1e15 cm⁻³ doped GaP of thickness 0.6 µm / VASP (mBJ) (remark: an upper limit) / log10 of the tunnelling current at breakdown -20 A/cm²
GaInP2 film of thickness 0.95 µm and doping density 3 × 10^16 cm^-3 / band-to-band tunnelling in the simulated diode, from HSE06-matched PBE bands / log10 of the tunnelling current at breakdown -16.3 A/cm²
1 µm of GaAs, doped to 1e15 cm⁻³ / band-to-band tunnelling in the simulated diode, from HSE06-matched PBE bands / log10 of the tunnelling current at breakdown -13.4 A/cm²
2e15 cm⁻³ doped AlAs of thickness 1.2 µm / VASP (mBJ) (remark: an upper limit) / log10 of the tunnelling current at breakdown -20 A/cm²
8-micron zincblende SiC film with a doping level of 2 x 10^15 cm^-3 / VASP (mBJ) (remark: an upper limit) / log10 of the tunnelling current at breakdown -20 A/cm²
10 µm of 3C-AlN, doped to 2e15 cm⁻³ / Band-to-band tunnelling model with HSE06 gap and PBE momentum matrix elements / log10 of the tunnelling current at breakdown -17.3 A/cm²
2H-BAs drift region with a thickness of 20 µm and a doping level of 3.7 × 10¹⁵ cm⁻³ / Band-to-band tunnelling model with HSE06 gap and PBE momentum matrix elements (remark: an upper limit) / log10 of the tunnelling current at breakdown -20 A/cm²
1e15 cm⁻³ doped Ga4AsP3 of thickness 0.92 µm / VASP (PBE) (remark: an upper limit) / log10 of the tunnelling current at breakdown -20 A/cm²
20 µm thick 2H-C with a doping concentration of 2×10¹⁵ cm⁻³ / Quantum ESPRESSO (PBE) (remark: an upper limit) / log10 of the tunnelling current at breakdown -20 A/cm²
10 µm of 2H-BP, doped to 2e15 cm⁻³ / VASP (mBJ) (remark: an upper limit) / log10 of the tunnelling current at breakdown -20 A/cm²
1e15 cm⁻³ doped Ga4As3P of thickness 0.64 µm / band-to-band tunnelling in the simulated diode, from HSE06-matched PBE bands / log10 of the tunnelling current at breakdown -18.3 A/cm²
9-micron zincblende BN film with a doping level of 2 x 10^15 cm^-3 / VASP (PBE) (remark: an upper limit) / log10 of the tunnelling current at breakdown -20 A/cm²
1 µm of Ga2AsP, doped to 1e15 cm⁻³ / band-to-band tunnelling in the simulated diode, from HSE06-matched PBE bands (remark: an upper limit) / log10 of the tunnelling current at breakdown -20 A/cm²
10 µm of 3C-GaN, doped to 7e15 cm⁻³ / Band-to-band tunnelling model with HSE06 gap and PBE momentum matrix elements (remark: an upper limit) / log10 of the tunnelling current at breakdown -20 A/cm²
1e15 cm⁻³ doped Al3GaAs4 of thickness 1 µm / band-to-band tunnelling in the simulated diode, from HSE06-matched PBE bands (remark: an upper limit) / log10 of the tunnelling current at breakdown -20 A/cm²
1e15 cm⁻³ doped Al3InP4 of thickness 0.6 µm / VASP (PBE) (remark: an upper limit) / log10 of the tunnelling current at breakdown -20 A/cm²
1e15 cm⁻³ doped InP of thickness 1.55 µm / band-to-band tunnelling in the simulated diode, from HSE06-matched PBE bands / log10 of the tunnelling current at breakdown -15.6 A/cm²
20-micron 4H-AlGaN2 layer with 2E15/cm³ doping / Band-to-band tunnelling model with HSE06 gap and PBE momentum matrix elements / log10 of the tunnelling current at breakdown -14.8 A/cm²
1e15 cm⁻³ doped AlIn3P4 of thickness 1.15 µm / band-to-band tunnelling in the simulated diode, from HSE06-matched PBE bands (remark: an upper limit) / log10 of the tunnelling current at breakdown -20 A/cm²
1e15 cm⁻³ doped AlSb of thickness 0.7 µm / VASP (PBE) (remark: an upper limit) / log10 of the tunnelling current at breakdown -20 A/cm²
1e15 cm⁻³ doped GeSi of thickness 1.05 µm / VASP (mBJ) (remark: an upper limit) / log10 of the tunnelling current at breakdown -20 A/cm²
1e15 cm⁻³ doped Al2AsP of thickness 1.05 µm / VASP (mBJ) (remark: an upper limit) / log10 of the tunnelling current at breakdown -20 A/cm²
20-micron zincblende BN film with a doping level of 4 x 10^15 cm^-3 / Band-to-band tunnelling model with HSE06 gap and PBE momentum matrix elements (remark: an upper limit) / log10 of the tunnelling current at breakdown -20 A/cm²
1e15 cm⁻³ doped AlGa3As3P of thickness 1.5 µm / VASP (mBJ) (remark: an upper limit) / log10 of the tunnelling current at breakdown -20 A/cm²
(GeSi)(Si) film of thickness 0.8 µm and doping density 1 × 10^16 cm^-3 / VASP (PBE) (remark: an upper limit) / log10 of the tunnelling current at breakdown -20 A/cm²